Computed values

An F atom (in F5W; bonded to W; F-W 1.84 Å) of the adsorbed product of the step O-H* + WF6 → O-WF5* + HF on (-111)-oriented monoclinic HfO2 after surface hydroxylation (2.3 × 10¹⁴ terminal and 2.3 × 10¹⁴ bridging OH groups/cm²) (coverage 0.76 per nm²) was studied in r²SCAN+rVV10 (remark: the product may have lower forms), where its height above the adsorbate-free surface's top heavy atom equals 2.1 Å.
Within hybrid DFT (HSE06), polar orthorhombic (Pca21) ZrO2 with Ca on 3.12% of the cation sites and Mo on 3.12% of the cation sites (stress-free, one quasi-random Zr30CaMoO64 cell) (remark: not checked against measurements) is found to have a calculated band gap (counting any defect levels) of 3.45 eV.
An O atom (bonded to 1 In and 2 Zn; 2.81 Å from the defect) at an O vacancy holding one H (charge +1; as H on metal; the missing O was bonded to 3 In and 1 Ga; nearest metals In at 2.2 Å, Ga at 2.3 Å, In at 2.3 Å, In at 2.7 Å and Ga at 3.6 Å) in amorphous InGaZnO4 was studied in HSE06 on r²SCAN geometries (remark: such values missed their lab check; a learned potential made the glass), where its quadrupole coupling C_Q of ¹⁷O equals -3.92 MHz.
(0001)-oriented wurtzite AlN between shorted (111)-oriented aluminum electrodes (6 cation planes thick, fcc Al strained to fit the film, abrupt single-domain model) was studied in r²SCAN+rVV10 (remark: this method missed its lab check; the film is so thin that its interfaces distort its middle; an electrode reconstructed; includes any change in the interface's bonding), where its change in the electron barrier on polarization switching (pointing away from the electrode minus toward it) equals -0.10 eV, its change in the electron barrier on polarization switching (pointing away from the electrode minus toward it, scaled to a thick film) equals -0.10 eV and its effective screening length equals -0.003 Å.
Within r²SCAN with HSE06 band edges, Cr on Si's site in GeSi3 (P-4m2) (an ordered alloy, on the 2g site with 2 Si + 2 Ge neighbours at a mean 2.38 Å, in the growth that favours it most, with chemical potentials relative to the elements of -0.79 eV for Cr and 0 eV for Si) (remark: not checked against measurements) is found to have a formation energy with Fermi level at valence band top (charge 0) of 2.91 eV, a formation energy with Fermi level at valence band top (charge -1) of 3.81 eV and a formation energy with Fermi level in mid gap of 2.91 eV.
gaseous IrI(CO)⁺ (doublet, cation of: carbonyliodoiridium) was studied in ωB97X-D3(BJ), where its Hirshfeld charge on the Ir atom equals 0.48 e, its Hirshfeld charge on the I atom equals 0.33 e, its Hirshfeld charge on the carbonyl ligand equals 0.20 e, its Hirshfeld spin population on the Ir atom equals 0.70, its Hirshfeld spin population on the I atom equals 0.32 and its Hirshfeld spin population on the carbonyl ligand equals -0.01.
Within ωB97M-V/C-PCM//B3LYP-D4, the aqueous-phase oxidation of Ge(SiH3)(OH)2-SiH3 (a model cluster for SiGe) with H2O2 at the Ge-Si bond (no further explicit waters, etchant at 1 mol/L, one-step oxidation) (remark: this method missed its lab check; the change with temperature is unreliable; B3LYP-D4 and ωB97M-V disagree, so the saddle may be misplaced; a lower path may exist; probably too high, as this functional overestimates saddles with a long O-O bond; ωB97M-V's barriers for Ge and SiGe are far above those from measured etch rates) is found to have a log10 of the Eyring rate per bond in s⁻¹ (80 °C, 1 mol/L of etchant) of -12.0.
Within LC-ωPBE-D3(BJ)/SMD//B3LYP-D4 with no outer waters, the aqueous equilibrium [Ge(C3H3O4)(OH)3] + C3H4O4 ⇌ [Ge(C3H2O4)2(H2O)2] + H2O (ligand, in any protonation state: malonate) (remark: not checked against measurements, and ωB97M-V/SMD's mean absolute error on binding constants is 8.1 log units) is found to have a log10 of the equilibrium constant at 25 °C of -2.7.
an Rh adatom on suspended graphene with a double vacancy in which 4 of the edge carbons are substituted by O was studied in RPBE on r²SCAN+rVV10 geometries (remark: not checked against measurements), where its barrier to pass through the sheet from where it lands equals 1.50 eV and its barrier to pass through the sheet from its deepest site equals 1.15 eV.
The reaction C2H2(g) → C2H2* (addition to dangling bonds; one C atom bonds to the bare site) at a bare C atom on otherwise H-terminated diamond (111) surface (a neighbouring C bears H, 0.88 nm² cell) was studied in rev-vdW-DF2//r²SCAN+rVV10 (remark: r2SCAN+rVV10 missed its lab check on barriers), where its activation barrier (from the adsorbed state) equals 0.24 eV, its transition-state energy (relative to the separated reactants) equals 0.03 eV, its reverse barrier equals 0.98 eV and its overall barrier (largest rise from any state to a later one) equals 0.24 eV.
Within PBE0-D3(BJ), the gas-phase reaction [Ca(NH2)2]2 → 2 Ca(NH2)2 (remark: not checked against measurements) is found to have a dissociation enthalpy at 298 K of 293.0 kJ/mol and a reaction entropy at 298 K and 1 bar of 208 J/(mol K).
The reaction MoCl5 → MoCl4* + Cl* at a full inhibitor layer of methanesulfonic acid (bound by MeSO3H → CH3SO3* + ½ H2; 6.1 per nm²), less one molecule per cell, on clean W(110) (1.48 nm² cell, gas at 10 Pa) was studied in transition-state theory on r²SCAN+rVV10 (remark: not checked against measurements; from a constrained structure, not a true saddle; the inhibitors move aside, over an unknown barrier; the product can fall back, so it assumes a further step that takes 1 s; with estimated vibrations), where its log10 of the net rate per site in s⁻¹, ignoring competing reactions (250 °C) equals -8.0, its log10 of the net rate per site in s⁻¹, ignoring competing reactions (400 °C) equals -3.3 and its log10 of the net rate per site in s⁻¹, ignoring competing reactions (550 °C) equals -1.8.
the reaction Al(dmap)(CH3)* → Al(dmap)* + CH3* on Cu(111) (dmap: 1-dimethylamino-2-propoxide) was studied in harmonic transition-state theory on rev-vdW-DF2 (remark: this method missed its lab check on barriers), where its log10 of the forward rate constant in s⁻¹ (200 °C) equals 5.4, its log10 of the forward rate constant in s⁻¹ (300 °C) equals 6.8, its log10 of the forward rate constant in s⁻¹ (400 °C) equals 7.7 and its log10 of the backward rate constant in s⁻¹ (300 °C, per site at unit coverages) equals 10.2.
Within rev-vdW-DF2, the band of the antisymmetric N-H stretch of weakly hydrogen-bonded NH2 bonded to Si (7 modes per cell) at the reacting site before the step N-H* + MoCl5 → N-MoCl4* + HCl on β-Si3N4(0001) with 6.0 NH2 and 6.0 NH per nm² (1.5 nm² cell) (remark: such values missed their lab check in r2SCAN+rVV10) is found to have a harmonic wavenumber (intensity-weighted mean) of 3491 cm-1.
C ingress at the Si-terminated (111) face of TiSi2 (C54) (axes a < b < c, 1.5 C atoms/nm², from its most stable site on the surface to that up to 2.15 Å deep) was studied in RPBE + harmonic transition-state theory on rescaled rev-vdW-DF2 geometries and vibrations (remark: not checked against measurements; the clean surface is partly reconstructed; a host atom moved far off its site), where its log10 of the rate constant in s⁻¹ (200 °C) equals -2.4, its log10 of the rate constant in s⁻¹ (300 °C) equals 0.4 and its log10 of the rate constant in s⁻¹ (400 °C) equals 2.3.
a parallel bilayer of CdI2-type CaCl2 on InSe in AbbA BcA stacking (sites lettered from the bottom, anions in capitals, strained to a common lattice) was studied in optB86b-vdW (remark: not checked against measurements), where its electrostatic potential step (vacuum above minus below) equals 125.3 mV, its interlayer shear mode of rigid layers equals 16.7 cm-1 and its interlayer breathing mode of rigid layers equals 32.6 cm-1.
SiH2FBr → SiH2F + Br (gas phase) was studied in PBE0-D3(BJ)//ωB97X-D3(BJ) (remark: not checked against measurements), where its bond dissociation energy at 0 K equals 4.06 eV.
Tricarbonyl(trimethylenemethane)ruthenium adsorbed on a full inhibitor layer of ethanol (bound by EtOH + OH* → C2H5O* + H2O; 4.1 per nm²) on OH-terminated amorphous TiO2 (4.1 OH nm⁻²) (1.46 nm² cell) was studied in transition-state theory on r²SCAN+rVV10 (remark: not checked against measurements; one patch of a glass that a learned potential made; with estimated vibrations), where its Arrhenius activation energy of molecular desorption (250 °C) equals 0.59 eV, its log10 of the prefactor of molecular desorption in s⁻¹ (250 °C) equals 17.6, its log10 of the rate constant of molecular desorption in s⁻¹ (150 °C) equals 10.5, its log10 of the rate constant of molecular desorption in s⁻¹ (250 °C) equals 11.9 and its log10 of the rate constant of molecular desorption in s⁻¹ (350 °C) equals 12.8.
polar orthorhombic (Pca21) HfO2 with Mg on 3.12% of the cation sites and compensating vacancies on 1.56% of the O sites ((111) film at +3% biaxial strain, one quasi-random Hf31MgO63 cell, uniform polarization reversal through the tetragonal structure) was studied in r²SCAN+rVV10 (remark: the tetragonal structure is no minimum here, so the path may pass by others), where its volume per cation site (at the transition state) equals 33.96 Å³ and its calculated band gap (at the transition state) equals 4.58 eV.
Within r²SCAN on r²SCAN+rVV10 geometries, a C atom (in C3H9Si; bonded to 3 H and Si, and to Al of the surface) of reacted SiMe3Cl (split into C3H9Si (on Al and N) and Cl (on Al)) on bare (10-10) face of AlN (coverage 1.08 per nm²) (remark: other products may be lower) is found to have a Bader charge of C (ground state) of -0.92 e, a Bader charge of C (with the core hole, counting its charge) of -1.52 e and an adsorbate's gain of Bader electrons with the core hole (which overstates the charge transfer) of 0.16.
Within rev-vdW-DF2, the surface step RuCl2* + H* ⟶ RuCl* + HCl* on RuAl(100) terminated by Al (remark: this method puts whole depositions too far uphill) is found to have a reaction energy (each species adsorbed separately) of 1.29 eV.
Within r²SCAN-D4//ωB97X-D3(BJ), the gas-phase atomization of AgI to Ag + I (remark: not checked against measurements; includes a large, rough spin-orbit shift) is found to have a bond dissociation energy at 0 K of 2.42 eV.
Within RPBE on r²SCAN+rVV10 geometries, single hafnium adatom on an unsupported perfect monolayer of h-BN (remark: not checked against measurements) is found to have a barrier to pass through the sheet from where it lands of 3.30 eV.
gaseous RuH(PF3) (name: hydrido(trifluorophosphine)ruthenium) was studied in ωB97X-D3(BJ), where its Ru-H distance equals 1.563 Å, its Ru-P distance equals 2.064 Å and its H-Ru-P angle equals 81 degrees.
Within PBE0-D3(BJ)/SMD//B3LYP-D4 with no outer waters and a literature proton hydration energy, the aqueous half-reaction [Cu(C6H5N3)(H2O)5]²⁺ + e⁻ ⇌ [Cu(C6H5N3)(H2O)2]⁺ + 3 H2O (ligand, in any protonation state: benzotriazole) (remark: the same calculation in ωB97M-V/SMD missed its lab check; the method's mean absolute error on like measurements is 0.38 V; a structure keeps a stray imaginary mode) is found to have a standard reduction potential vs SHE of 0.73 V.
Within HSE06 on r²SCAN geometries, a Zn atom (bonded to 4 O at 1.93 to 2.09 Å) in non-crystalline In–Ga–Zn oxide with [In]:[Ga]:[Zn] = 5:1:3 (defect-free, quenched sample 2) (remark: such values missed their lab check; a learned potential made the glass) is found to have a quadrupole coupling C_Q of ⁶⁷Zn of 23.8 MHz.
The reaction GeCl4 → GeCl3* + Cl* (opening one of the surface's Si-Si bonds) on Cl-terminated Si(100)-(2×1), one Cl per surface dimer atom (1.18 nm² cell, gas at 10 Pa) was studied in transition-state theory on rev-vdW-DF2//r²SCAN+rVV10 (remark: this method missed its lab check on sticking probabilities; a higher saddle may lie on the way; its electronic state is in doubt; the product can fall back, so it assumes a further step that takes 1 s; the saddle covers only part of the step), where its log10 of the net rate per site in s⁻¹, ignoring competing reactions (150 °C) equals -27.3, its log10 of the net rate per site in s⁻¹, ignoring competing reactions (250 °C) equals -24.5, its log10 of the net rate per site in s⁻¹, ignoring competing reactions (350 °C) equals -22.6 and its log10 of the net rate per site in s⁻¹, ignoring competing reactions (450 °C) equals -21.2.
Within rev-vdW-DF2 on r²SCAN+rVV10 geometries, the reaction Si-O + HF → Si-F + H-O of one molecule with one Si-O bond in amorphous SiOCN with 11% H (modelled as Si40O40N18C10H14) (at one 1.64 Å bond picked for a low product, with the attacked Si bonded to 3 O and 1 C, and the leaving O to 2 Si at an angle of 144° to the bond) (remark: barely checked against measurements; the glass is a bond-switching model; probably about 0.2 eV too low, to judge by coupled cluster on molecules) is found to have a transition-state energy (relative to the free gas and the empty glass) of 0.90 eV and an activation barrier (from the molecule's lowest state beside the bond) of 0.40 eV.
Within DFT (r2SCAN), H at an interstitial site in amorphous In-Sn-Zn oxide (In:Sn:Zn = 3:1:2 at. ratio) (charge -1, as a hydroxyl whose O is bonded to In at 2.08 Å, Sn at 2.12 Å, with the next O 1.66 Å from H) (remark: a learned potential made the glass; this method's wavenumbers just missed their lab check) is found to have a harmonic O-H stretch wavenumber of 3064 cm-1, a O-H bond length of 0.999 Å and a Bader charge of H of 0.62 e.
Within PBE0-D3(BJ)//ωB97X-D3(BJ), ZrI2 → ZrI + I (gas phase) (remark: not checked against measurements; a ground state's spin is unsure) is found to have a bond dissociation energy at 0 K of 3.83 eV.
Within ωB97M-V//ωB97X-D3(BJ), the gas-phase dissociative electron attachment e⁻ + Mo(CO)(PMe3) → Mo(CO)⁻ + PMe3 (remark: not checked against measurements; a ground state's spin is unsure; spin-contaminated) is found to have a thermochemical threshold energy at 0 K of 0.64 eV.
Within DFT-PBEsol, ZnO (No. 186) (wurtzite structure, in tension along [0001], other stresses relaxed) (remark: not checked against measurements) is found to have an engineering tensile strain at the peak stress of 16.5 %.